Computed values

Formula  Space group  System  Theory  Remark  Result
cobalt  P6_3/mmc  cleavage fracture on a (0001) plane decorated with Be_Co substitutional defects, 4.78 Be atoms/nm² (1 per 4 primitive surface cells), charge-neutral supercell, cleaved between atomic layers 1.98 Å apart  RPBE on rescaled PBEsol geometries  not checked against measurements  W_sep(with Be) − W_sep(pure) per Be atom for rigid cleavage -0.10 eV; rigid-block cohesive strength estimated at the separation of maximum traction in PBEsol 28.5 GPa; relative change in peak traction with respect to the pure crystal, estimated at the PBEsol peak opening -1.4 %
Al  Fm-3m  cleavage through a sheet of Be on Al sites in the (111) plane, 3.63 Be per nm² or 1 per 4 primitive cells of the plane, neutral cell, cut between atomic planes 2.30 Å apart  PBEsol on rescaled r2SCAN geometries  not checked against measurements  W_sep(with Be) − W_sep(pure) per Be atom for rigid cleavage 0.27 eV; maximum traction under rigid separation (estimated at the r2SCAN peak-traction opening) 13.6 GPa; relative change in maximum cleavage stress with respect to the pristine crystal, estimated at the separation where the r²SCAN traction peaks 11.6 %
aluminum nitride  P6_3mc  cleavage fracture on a (10-10) plane decorated with Be_Al substitutional defects, wurtzite-type, 1 Be per 4 planar primitive cells (1.62 at./nm²), electrically neutral cell, fracture through the 1.79 Å gap between atomic planes, Al and N in the outermost layer of each face  PBEsol on rescaled r2SCAN geometries  not checked against measurements  W_sep(with Be) − W_sep(pure) per Be atom for rigid cleavage -0.70 eV; maximum traction under rigid separation (estimated at the r2SCAN peak-traction opening) 41.3 GPa; relative change in maximum cleavage stress with respect to the pristine crystal, estimated at the separation where the r²SCAN traction peaks -2.0 %
Rh  Fm-3m  cleavage through a sheet of Be on Rh sites in the (111) plane, 4.0 Be per nm² or 1 per 4 primitive cells of the plane, neutral cell, cut between atomic planes 2.19 Å apart  RPBE on rescaled r2SCAN geometries  not checked against measurements; may be of another magnetic state  W_sep(with Be) − W_sep(pure) per Be atom for rigid cleavage 0.13 eV; maximum traction under rigid separation (estimated at the r2SCAN peak-traction opening) 29.6 GPa; relative change in maximum cleavage stress with respect to the pristine crystal, estimated at the separation where the r²SCAN traction peaks -0.8 %